When an O atom (bonded to 1 In, 1 Ga and 2 Zn; 3.04 Å from the defect) at an O vacancy holding one H (charge +1; as H on metal; the missing O was bonded to 4 Zn; nearest metals Zn at 1.9 Å, Zn at 1.9 Å, Zn at 1.9 Å, Zn at 2.2 Å and Ga at 3.4 Å) in In-Ga-Zn oxide (amorphous, 5:1:6 metal atomic ratio) is calculated with LAK on r²SCAN geometries (remark: such values missed their lab check; a learned potential made the glass), the nuclear quadrupole coupling constant C_Q of ¹⁷O is 1.93 MHz.
When β-Si3N4(0001) with 6.0 OH and 6.0 NH per nm², after replacing 4.0 OH per nm² by Br (1.50 nm² cell) is calculated with r²SCAN+rVV10 (remark: from a provisional projection; the starting surface has a lower form), the ICOHP_avg,before of retained Si–N back bonds for surface Si that ends up bonded to 1 added Br is -8.18 eV and the final-state average ICOHP of the unbroken back bonds to N of surface Si atoms having 1 added Br neighbours is -8.15 eV.
When the protonolysis reaction Pt(OH)F₅(g) + H₂O(g) → Pt(OH)₂F₄(g) + HF(g) is calculated with CCSD(T)//ωB97X-D3(BJ) (remark: the same calculation in ωB97M-V missed its lab check on activation energies; strong spin-orbit coupling is left out; its basis overbinds saddles with such heavy atoms, so the barrier is probably too low), the enthalpy change from the isolated reactants to the transition state of step 1 of 2 on the S = 1 surface at 298 K is 22.4 kJ mol⁻¹.
When a recoiling P atom in InP (indium(III) phosphide) (space group F4̄3m) (bonded to 4 In, 144-atom cell at 0 K, kicked along [-0.2 -1 -0.57], 29° from pointing at a bonded neighbour, on a line that passes 1.2 Å from the In atom 2.2 Å ahead) is calculated with r²SCAN molecular dynamics, the max. KE of any other atom (E_PKA = 6.91 eV) is 1.6 eV, the max. KE of any other atom (E_PKA = 8.29 eV) is 1.9 eV, the max. KE of any other atom (E_PKA = 9.95 eV) is 2.3 eV, the max. KE of any other atom (E_PKA = 11.9 eV) is 2.6 eV, the max. KE of any other atom (E_PKA = 13.1 eV) is 2.9 eV and the max. KE of any other atom (E_PKA = 14.3 eV) is 3.1 eV.
We ran r²SCAN+rVV10//rev-vdW-DF2 on the surface reaction chd(ads) → cyclo[CH₂CHCHCHCHCH](ads) + H(ads) on Ir(100) (chd: 1,3-cyclohexadiene) (remark: not checked against measurements) and found that its reaction energy for separately adsorbed reactants and products is -1.10 eV.
When cleavage through a sheet of C on Al sites in the (10-10) plane of AlN (aluminum nitride) (space group P6₃mc) (wurtzite structure, 1.62 C per nm² or 1 per 4 primitive cells of the plane, neutral cell, cut between atomic planes 1.79 Å apart, with Al and N outermost on both sides, with C in the crystal before cleaving) is calculated with r2SCAN meta-GGA, the partial charge on carbon from Bader analysis is 0.86 e, the shortest C-N interatomic distance is 1.491 Å, the magnetic moment on the C atom is 0.48 μ_B and the expansion perpendicular to the sheet is -0.06 Å.
We ran HSE06 ΔSCF on r²SCAN+rVV10 geometries on a B atom (bonded to 3 Cl, and to O of the surface) of intact adsorbed BCl3 on ZrO₂(1̄11) (monoclinic, hydroxylated, bridging OH at 4.5 nm⁻²) (coverage 0.75 per nm²) (remark: not checked against measurements; a bond of the surface opens) and found that its shift in B 1s core ionisation energy relative to boron attached to 3 Cl in BCl₃ gas is -2.02 eV.
We ran r²SCAN on r²SCAN+rVV10 geometries on a C atom (in C9H24HfN3; bonded to 3 H and C; one of 3 alike) of the adsorbed product of the step O-H* + Hf(NEtMe)4 → O-Hf(NEtMe)3* + HNEtMe on wurtzite ZnO(101̄0) hydroxylated to 3.0 terminal and 3.0 bridging OH plus 3.0 adsorbed H₂O per nm² (coverage 0.75 per nm²) (remark: the product may have lower forms) and found that its ground-state Bader charge of C is 0.02 e, its atoms-in-molecules (AIM) charge on C with the core vacancy present and its charge counted is -1.10 e, its increase in the adsorbate's Bader electron population with the core hole (an overestimate of the charge transfer) is 0.08 and its initial-state C 1s CLS range over like atoms (max − min) is 0.30 eV.
We ran r²SCAN+rVV10 on AlN (wurtzite), Li content 2.08% and Si content 4.17% of cation sites (stress-free, one quasi-random Al45Si2LiN48 cell, uniform polarization reversal through the layered hexagonal structure) (remark: not checked against measurements) and found that its polarization switching barrier is 222.9 meV per formula unit, its ΔE(reversed − initial), same dopant site occupancy is -0.4 meV per formula unit and its P_sp (half the switching charge along c) is 135.3 μC/cm2.
We ran ωB97M-V/SMD//B3LYP-D4 with no outer waters on [Ce(C₇H₅O₂)(H₂O)₇]²⁺ dissolved in water (capped square antiprismatic, doublet, ligand bound by 2 carboxyl O; ligand, in any protonation state: benzoate) and found that its lowest Ce–O(carboxyl) Wiberg bond index is 0.32, its maximum Ce–O(carboxyl) Wiberg bond index (WBI) is 0.34, its lowest Ce–O(H2O) WBI is 0.28 and its maximum Ce–OH₂ Wiberg bond index is 0.30.
We ran RPBE ΔSCF on r²SCAN+rVV10 geometries on a C atom (bonded to H and 2 C, and to Mo of the surface; C-C 1.43 to 1.45 Å, C-surface Mo 2.58 Å; one of 2 alike) of intact adsorbed benzotriazole on clean Mo(110) surface (coverage 0.89 per nm²) (remark: not checked against measurements) and found that its core-level C 1s binding-energy shift (relative to C bonded to H and 2 C in gaseous benzotriazole, a mean over 2 such atoms, after adding the adsorbate-free surface's work function) is -1.40 eV.
When gaseous In(SiMe3)Cl2 (name: dichloro(trimethylsilyl)indium) is calculated with binary-encounter-Bethe (BEB) theory on G0W0 levels//ωB97X-D3(BJ) (remark: not checked against measurements), the total ionization cross section at an incident electron energy of 10 eV is 0.0499 Å², the total ionization cross section at an incident electron energy of 12 eV is 0.829 Å², the total ionization cross section at an incident electron energy of 15 eV is 3.76 Å², the total ionization cross section at an incident electron energy of 20 eV is 9.55 Å², the total ionization cross section at an incident electron energy of 30 eV is 17.2 Å² and the total ionization cross section at an incident electron energy of 50 eV is 23.0 Å².
We ran CCSD(T)//ωB97X-D3(BJ) on the protonolysis reaction SiF₄(g) + CH₃SH(g) → SiF₃SCH₃(g) + HF(g) (remark: the same calculation in ωB97M-V missed its lab check on activation energies) and found that its enthalpic barrier at 298 K from infinitely separated reactants along the singlet reaction path is 169.8 kJ mol⁻¹.
We ran HSE06-D3(BJ)//r²SCAN+rVV10 on the reaction Sn* + 4 F* + 2 Hdmae(g) → Sn vacancy + SnF2(dmae)2(g) + 2 HF(g) (dmae = 2-dimethylaminoethoxide) at a top Sn atom (originally bonded to 5 O and 1 F) on fluorine-terminated rutile SnO₂(110) at 9.3 F nm⁻² (1.29 nm² cell) (remark: r2SCAN+rVV10 missed its lab check on which materials etch; sensitive to the slab's thickness) and found that its overall energy of reaction per atom etched is 4.59 eV.
We ran r²SCAN+rVV10 on a Si atom (in F3Si; bonded to 3 F, and to O of the surface) of reacted SiF4 (split into F3Si (on Hf and O) and F (on Hf)) on fluorinated monoclinic HfO2(001), with 7.6 bridging F per nm² (coverage 0.95 per nm²) (remark: one of several forms of this termination; the surface is metastable, as it has a lower form; other products may be lower) and found that its shortest Si-F bond distance is 1.55 Å, its Si-F bond length (max) is 1.62 Å, its adsorbate–surface Si–O bond length is 1.60 Å and its height above the topmost non-hydrogen atom of the adsorbate-free surface is 1.3 Å.
When the reaction Hf(NH3)CpCl* → Hf(NH3)(Cp)* + Cl* on Hf/N-terminated HfN(100) is calculated with rev-vdW-DF2 (remark: this method puts whole depositions too far uphill), the reaction energy for separately adsorbed reactants and products is 0.38 eV.
We ran PBEsol on r²SCAN+rVV10 geometries on a shorted capacitor of polar (Pca21) Hf0.5Zr0.5O2 (001) between Ti-ended TiN(111) electrodes (8 cation planes thick, ordered alloy, rock-salt TiN strained to fit the film, abrupt single-domain model, polarization counted from cubic fluorite, with 1 O added for each outermost cation at its top interface, at the bottom electrode) (remark: the same calculation in r2SCAN+rVV10 missed its lab check; a band edge is near the Fermi level in r2SCAN+rVV10, so carriers may spill into the film; electrons in the film probably pin an interface's barrier; includes any change in the interface's bonding) and found that its electron barrier with polarization pointing away from the electrode minus that with it pointing toward the electrode is 0.42 eV.
When gaseous FeBr2(CO) (name: dibromo(carbonyl)iron) is calculated with G0W0@ωB97X-D3(BJ)//ωB97X-D3(BJ) (remark: not checked against measurements), the electron binding energy of occupied level 13, numbered downward from the highest with degenerate levels taken together is 14.6 eV, the electron binding energy of occupied level 14, numbered downward from the highest with degenerate levels taken together is 16.8 eV, the electron binding energy of occupied level 15, numbered downward from the highest with degenerate levels taken together is 17.3 eV, the electron binding energy of occupied level 16, numbered downward from the highest with degenerate levels taken together is 18.3 eV, the electron binding energy of occupied level 17, numbered downward from the highest with degenerate levels taken together is 21.1 eV and the electron binding energy of occupied level 18, numbered downward from the highest with degenerate levels taken together is 23.5 eV.
We ran HSE06 hybrid DFT on an O vacancy plus H close to the interface between Al₂O₃ and the (0001) face of GaN (2.7 Å into the amorphous Al2O3 from interface 1, the Ga face, (0001), of GaN against Al2O3) (remark: one site in one model; includes a wider rearrangement of the stack; a lower structure may be missing; not checked against measurements) and found that its binding energy relative to an isolated H atom with the Fermi level at the conduction band minimum of GaN (positive = bound) is 2.24 eV.
We ran LAK on r²SCAN geometries on an H atom (of a hydroxyl; nearest O at 1.020 and 1.59 Å; its O has In at 2.26 Å (which has 5 O), In at 2.26 Å (6 O), In at 2.30 Å (5 O)) at interstitial H (charge +1; as a hydroxyl; nearest metals In at 2.6 Å, In at 2.6 Å, In at 2.6 Å, In at 2.8 Å and Zn at 2.8 Å) in amorphous In-Zn oxide (In:Zn = 5:1) (remark: such values missed their lab check, which had only other elements; a learned potential made the glass; includes a lasting rearrangement of the glass) and found that its electric quadrupole coupling constant C_Q of the ²H nucleus is 0.145 MHz and its η_Q is 0.06.
When the reaction La(acnac)* + 2 Cl* → La vacancy + LaCl2(acnac)(g) (acnac = 4-iminopent-2-en-2-olate) at a top La atom (originally bonded to 8 Cl) on LaCl₃(101̄0) (1.96 nm² cell) is calculated with r²SCAN+rVV10 (remark: not checked against measurements), the desorption energy of the etching product is 4.67 eV.
We ran transition-state theory on RPBE//r²SCAN+rVV10 on the etch step (*Si)2(*SiH)Si(NH2) + HBr(g) → (*Si)2SiBr(NH2) + *SiH2 (HBr breaking the Si-Si dimer bond) on Si(100)-(2×1), with one NH2 and one H on each dimer, and every NH2 on the same side of the row (1.18 nm² cell) (remark: r2SCAN+rVV10 missed its lab check on barriers; a higher saddle may lie on the way) and found that its common logarithm of the rate in s⁻¹ per empty site for crossing the barrier from the gas at 1 Torr and 250 °C is -6.0 and its common logarithm of the rate in s⁻¹ per empty site for crossing the barrier from the gas at 1 Torr and 600 °C is -2.3.
When the band of the skeletal bend at N bonded to two C and Hf (mixed with the skeletal bend at Hf bonded to three N and two O; bend of OH bonded to Hf and Si; the 3rd highest in wavenumber of 3 such; one mode per cell) at the reacting site after the step O-H* + Hf(NEt2)4 → O-Hf(NEt2)3* + HNEt2 on hydroxylated (101) face of α-cristobalite SiO₂ with 4.9 OH nm⁻² present as single silanols (1.6 nm² cell) is calculated with DFT (PBEsol) (remark: not checked against measurements; the product may have lower forms; rough, from few k-points), the IR intensity per cell summed over both in-plane directions is 23 km/mol.
We ran r2SCAN meta-GGA on an O atom (bonded to 3 In; 3.62 Å from the defect) at an O vacancy holding one H (charge -1; as H on metal; the missing O was bonded to 3 In and 1 Zn; nearest metals In at 1.7 Å, Zn at 1.7 Å, In at 2.1 Å, In at 2.5 Å and Ga at 3.6 Å) in amorphous InGaZnO4 (remark: not checked against measurements; a learned potential made the glass; it may ionize in a larger cell; metals trap two of the electrons, and in HSE06 such forms are almost never as stable as charge +1; without the cell's charged background, about 0.2 eV higher per unit of positive charge; with the core hole its sign may differ) and found that its initial-state ΔBE(O 1s) vs. the O mean in the defect-free film is -0.56 eV and its initial-state contribution to the O 1s binding energy shift, referenced to the same atom with no defect present is -0.14 eV.
We ran HSE06 ΔSCF on r²SCAN geometries on an In atom (neighbours O at 2.07, 2.09, 2.11 and 2.12 Å; nearest metal In at 3.11 Å; 2.48 Å from the defect) at an O vacancy (charge +2; the missing O was bonded to 3 In; nearest metals In at 2.5 Å, In at 2.6 Å, In at 2.9 Å, Ga at 3.1 Å and In at 3.2 Å) in amorphous In-Ga-O with In:Ga = 3:1 (remark: not checked against measurements; a learned potential made the glass; includes a lasting rearrangement of the glass; without the cell's charged background, about 0.2 eV higher per unit of positive charge) and found that its In 3d chemical shift in binding energy, referenced to the average of all In sites in the defect-free film is 0.80 eV.
We ran RPBE on rescaled r²SCAN geometries on a free-standing 3.1 nm thick (110) film of ScAl (space group Pm-3m) (13 atomic layers) and found that its density of states at the Fermi level is 0.482 states/(eV atom).
We ran RPBE//rev-vdW-DF2 on the reaction SiH2I2* → SiHI2* + H* on Co/Si-terminated CoSi(100) precovered with 2.6 acac per nm² (1.56 nm² cell, acac: acetylacetonate) (remark: the clean surface's cell may differ in width; the clean surface's value is doubtful) and found that its transition-state destabilization relative to the clean surface, both energies referenced to the gas (positive = less stable) is 0.97 eV.
We ran all-electron r²SCAN ΔSCF on r²SCAN+rVV10 geometries on an N atom (bonded to C) of gaseous acetonitrile (MeCN) (isolated molecule) and found that its shift in N 1s core ionisation energy relative to nitrogen attached to 3 H in NH₃ gas is -0.21 eV.
We ran HSE06 on r²SCAN geometries on an O atom (bonded to 1 In, 1 Ga and 1 Zn; 2.51 Å from the defect) at an O vacancy holding one H (charge -1; as H on metal; the missing O was bonded to 1 In, 1 Ga and 1 Zn; nearest metals Ga at 1.7 Å, In at 2.2 Å, Zn at 2.4 Å, Zn at 3.1 Å and Zn at 3.2 Å) in In-Ga-Zn oxide (amorphous, 1:1:2 metal atomic ratio) (remark: such values missed their lab check; a learned potential made the glass; it may ionize in a larger cell; metals trap two of the electrons, and in HSE06 such forms are almost never as stable as charge +1) and found that its nuclear quadrupole coupling constant C_Q of ¹⁷O is 5.40 MHz.
We ran transition-state theory on RPBE with PBEsol's prefactor on In/W(211) (single adatom) (remark: the same calculation in r2SCAN+rVV10 missed its lab check on barriers) and found that its site-to-site jump frequency per path along the easiest direction at 25 °C is 8.3e+08 s⁻¹, its site-to-site jump frequency per path along the easiest direction at 100 °C is 3.8e+09 s⁻¹, its site-to-site jump frequency per path along the easiest direction at 250 °C is 2.2e+10 s⁻¹ and its site-to-site jump frequency per path along the easiest direction at 400 °C is 5.8e+10 s⁻¹.
When the gas-phase dissociative ionization e⁻ + Y(iPr)Cl2 → YCl2⁺ + iPr + 2 e⁻ is calculated with CCSD(T)//ωB97X-D3(BJ) (remark: not checked against measurements), the thermochemical onset at 0 K is 9.30 eV.
We ran LAK on r²SCAN geometries on a Ga atom (bonded to 4 O; 3.97 Å from the defect) at interstitial H (charge -1; as H on metal; nearest metals Ga at 1.6 Å, Ga at 2.7 Å, Ga at 3.2 Å, Ga at 3.2 Å and Zn at 3.4 Å) in amorphous Ga-Zn-O with Ga:Zn = 5:1 (remark: such values missed their lab check; a learned potential made the glass; usually not the lowest form at this charge; includes a lasting rearrangement of the glass; the sign means little, as η is near 1) and found that its ⁷¹Ga QCC (C_Q) is 13.8 MHz.